Task: estimate the rev-vdW-DF2 result for CH$_{3}$NH adsorbed on the Mo (110) facet.
Answer: shortest adsorbate-to-substrate N–Mo bond distance 2.17 angstrom, maximum C–H bond distance in the adsorbate 1.11 angstrom, d_C–N of the adsorbed species 1.48 angstrom and d_N–H of the adsorbed species 1.03 angstrom